We ran DFT-LDA on Mg3ZnS2Te2 [Pmm2] (remark: doubtful: it includes the strain energy of another functional's geometry) and found that its formation energy is -0.99 eV/atom.
When NbVTe4 [P-3m1] (4:4 superlattice) is calculated with r2SCAN+D3(BJ), the magnetic moment is 0.22 μB/atom.
We ran r2SCAN meta-GGA on PuGaSn [P6/mmm] (1:1 superlattice) and found that its formation energy is -0.39 eV/atom.
When HfPd2Cu [P4/mmm] is calculated with r2SCAN+rVV10, the density of states within about 0.4 eV of the Fermi level is 0.771 states/eV per atom.
When YLuNb2O8 [C2] (1:1 superlattice) is calculated with MACE-MPA-0+D3(BJ) (machine-learned potential), the volume is 12.2 Å³/atom.
We ran PET-OMat-S (machine-learned potential) on Hf2Ti2Fe3Ir [P4mm] (2:2 superlattice) and found that its formation energy is -0.49 eV/atom.
When CsTbS2 [R-3m] is calculated with B1WC, the magnetic moment is 1.50 μB/atom.
We ran r2SCAN meta-GGA on TiTaRuCo3 [R3m] and found that its formation energy is -0.11 eV/atom.
We ran r2SCAN meta-GGA on Hf6Ge2N [P-31m] and found that its formation energy is -0.49 eV/atom.
When Hf3Ti3Au2 [Pmmm] (1 + 1 superlattice) is calculated with r2SCAN meta-GGA, the density of states within about 0.4 eV of the Fermi level is 0.890 states/eV per atom.
When CaCoAuSiGe [P-4m2] (2 + 2 superlattice) is calculated with PET-OMat-S (machine-learned potential), the shear modulus (Hill average) is 39.83 GPa, the Young's modulus (Hill average) is 103.4 GPa, the Poisson's ratio (Hill average) is 0.298, the longitudinal speed of sound in a polycrystal is 4.338 km/s, the transverse speed of sound in a polycrystal is 2.329 km/s and the elastic Debye temperature is 295.8 K.
We ran r2SCAN+D3(BJ) on ordered Hf0.5Zr0.5S1.75Te0.25 [Cm] and found that its mean distance from Zr to its 6 nearest neighbours is 2.592 Å.
We ran r2SCAN meta-GGA on HfZr2AlN [Cmcm] and found that its formation energy is -1.08 eV/atom.
We ran r2SCAN meta-GGA on Cu3Ag3Sn2 [Pmm2] (1:1 superlattice) and found that its formation energy is 0.11 eV/atom.
When Mg4Y6AlZn [P2/c] (2:2 superlattice) is calculated with SevenNet-l3i5 (machine-learned potential), the formation energy is -0.21 eV/atom.
When BeHgSiGeAs4 [I-4] (3:3 superlattice) is calculated with HSE06 hybrid DFT, the density is 5.810 g/cm³, the mean distance to the nearest neighbour is 2.358 Å, the lattice constant a is 5.616 Å, the lattice constant c is 33.16 Å, the mean distance from Si to its 4 nearest neighbours is 2.370 Å and the mean distance from Ge to its 4 nearest neighbours is 2.447 Å.
We ran DFT-LDA on Pt2NiGa [I4/mmm] and found that its density of states within about 0.4 eV of the Fermi level is 1.067 states/eV per atom, its spin polarisation near the Fermi level is -9.54 % and its largest spin moment on one atom is 0.150 μB.
When TaNi [Pmma] is calculated with MACE-MPA-0 (machine-learned potential), the volume is 14.3 Å³/atom.
When NiAu2Zn [P4/mmm] is calculated with r2SCAN meta-GGA, the volume is 14.7 Å³/atom.
We ran optB88-vdW on Fe2MnPt [P-6m2] and found that its formation energy is 0.15 eV/atom.
When a two-dimensional (2D) nanosheet of SnHgSe2 (bilayer, 0° twist, Se at the hollow site) is calculated with PBEsol+D3 (remark: doubtful), the work function is 4.34 eV.
When Hf2CuPd [P21/m] (4:4 superlattice) is calculated with HSE06 hybrid DFT, the density of states within about 0.4 eV of the Fermi level is 0.434 states/eV per atom.
We ran HSE06 hybrid DFT on PbTiS3 [Pm-3m] and found that its formation energy is -0.86 eV/atom.
We ran HSE06 hybrid DFT on ordered Na2Si0.5Ge0.5O3 [Cm] (2:2 superlattice) and found that its density is 2.972 g/cm³, its mean distance to the nearest neighbour is 1.880 Å, its lattice constant a is 6.172 Å, its lattice constant b is 10.71 Å, its lattice constant c is 9.766 Å and its β of the conventional cell is 90.01 °.
When ordered CaCd0.5Zn0.5SeS [Pm] (2:2 superlattice) is calculated with r2SCAN meta-GGA, the electron effective mass is 0.24 m_e.
When CdZn5Se6 [R3] is calculated with PET-OMAD-S (machine-learned potential), the formation energy is -0.65 eV/atom.
When TiMgGa [P63/mmc] is calculated with r2SCAN+D3(BJ)-ATM, the calculated band gap is 0.00 eV.
When a two-dimensional (2D) nanosheet of CaTlSCl (double layer, interlayer rotation 180°, Tl at the S top site) is calculated with HSE12s (remark: doubtful), the electron affinity is 6.21 eV.
When SnPbBi2O4Cl2 [Amm2] is calculated with MACE-MPA-0 (machine-learned potential), the bulk modulus is 49 GPa.
When Cd3Hg3S4Se2 [P1] (1:1 superlattice) is calculated with r2SCAN+rVV10, the onset of strong absorption (10 per μm) is 2.034 eV, the reflectance at 589 nm is 23.73 %, the refractive index at 589 nm is 2.797, the extinction coefficient at 589 nm is 0.501, the refractive index at 193 nm is 1.897 and the extinction coefficient at 193 nm is 1.739.
We ran PBEsol+DMFT on CrMoGe2O4 [R-3m] (1:1 superlattice) and found that its largest lasting moment of a d shell in the paramagnet is 2.879 μB and its largest instantaneous moment of a d shell is 3.031 μB.
When Au3Sn [Imm2] is calculated with v2-sregTM, the reflectance at 589 nm is 74.09 %, the refractive index at 589 nm is 1.896, the extinction coefficient at 589 nm is 4.571, the refractive index at 193 nm is 1.283 and the extinction coefficient at 193 nm is 1.729.